DFT results

BaZrO3 (space group Imma), on the lattice of SrZrO3; HSE06 (remark: doubtful: two programs disagree under PBEsol); Ba-site bond length averaged over the 5 nearest neighbours: 2.782 Å